Simulation summary

crystal  space group  case  theory  volume per atom [Å³/atom]
YLuO3  P63/mmc  uniaxially strained by -1.2% along [0001]  DFT-PBEsol  14.4